Calculated properties

Hf2PtS3Se3 (P3m1) | rVV10 | shear modulus (Hill average): 27.56 GPa | Young's modulus (Hill average): 67.88 GPa | elastic constant C11: 137.8 GPa | elastic constant C12: 31.78 GPa | elastic constant C13: 15.56 GPa
Al5Zn (P-6m2) | PET-MAD-S 1.6 (machine-learned potential) | shear modulus (Hill average): 17.76 GPa | Young's modulus (Hill average): 49.69 GPa | elastic constant C11: 129.1 GPa | elastic constant C12: 72.55 GPa | elastic constant C13: 50.49 GPa | elastic constant C33: 131.1 GPa
Hg4Sn3PbS4 (P3m1) | PBEsol | shear modulus (Hill average): 11.01 GPa | Young's modulus (Hill average): 29.28 GPa | elastic constant C11: 46.33 GPa | elastic constant C12: 14.76 GPa | elastic constant C13: 24.64 GPa | elastic constant C33: 36.72 GPa
calcium zirconium trioxide (R-3) | MACE-MPA-0 (machine-learned potential) | shear modulus (Hill average): 51.34 GPa | Young's modulus (Hill average): 134.1 GPa | elastic constant C11: 212.3 GPa | elastic constant C12: 103.4 GPa | elastic constant C13: 64.63 GPa | elastic constant C33: 165.9 GPa [expt.: CaZrO3 (Pnma): Young's modulus 180 GPa (ceramic)]
Ba2PtH4 (I4/mmm) | BEEF-vdW | shear modulus (Hill average): 11.49 GPa | Young's modulus (Hill average): 30.72 GPa | elastic constant C11: 66.57 GPa | elastic constant C12: 13.28 GPa | elastic constant C13: 16.88 GPa
InGa4Al2As7 (R3m) | PET-OMat-S (machine-learned potential) | shear modulus (Hill average): 35.74 GPa | Young's modulus (Hill average): 89.25 GPa | elastic constant C11: 112.2 GPa | elastic constant C12: 34.91 GPa | elastic constant C13: 28.71 GPa | elastic constant C33: 123.3 GPa
NaLi2P (Fm-3m) | PET-OMat-S (machine-learned potential) | shear modulus (Hill average): 26.56 GPa | Young's modulus (Hill average): 65.07 GPa | elastic constant C11: 69.59 GPa | elastic constant C12: 24.40 GPa | elastic constant C44: 29.58 GPa | Poisson's ratio (Hill average): 0.225
HfS2Cl2 (P-1) | PET-MAD-S 1.6+D3(BJ) (machine-learned potential) | shear modulus (Hill average): 15.50 GPa | Young's modulus (Hill average): 38.64 GPa | highest zone-centre vibration of the computed cell: 538.4 cm⁻¹ | Poisson's ratio (Hill average): 0.246
In6PAs5 (C222) | PBEsol | shear modulus (Hill average): 27.15 GPa | Young's modulus (Hill average): 70.34 GPa | Poisson's ratio (Hill average): 0.295 | Vickers hardness (empirical estimate): 4.099 GPa | longitudinal speed of sound in a polycrystal: 4.136 km/s | transverse speed of sound in a polycrystal: 2.229 km/s
InGa2Al2Sb5 (I-4m2) | PBEsol | shear modulus (Hill average): 27.71 GPa | Young's modulus (Hill average): 70.26 GPa | elastic constant C11: 92.69 GPa | elastic constant C12: 20.99 GPa | elastic constant C13: 37.79 GPa
PtAg5 (P-6m2) | PET-OMat-S (machine-learned potential) | shear modulus (Hill average): 35.44 GPa | Young's modulus (Hill average): 95.79 GPa | elastic constant C11: 170.7 GPa | elastic constant C12: 93.46 GPa | elastic constant C13: 68.61 GPa | elastic constant C33: 167.4 GPa
YGeS (P4/nmm) | MACE-MPA-0 (machine-learned potential) | shear modulus (Hill average): 43.86 GPa | Young's modulus (Hill average): 108.2 GPa | elastic constant C11: 140.4 GPa | elastic constant C12: 51.65 GPa | elastic constant C13: 34.70 GPa | elastic constant C33: 100.0 GPa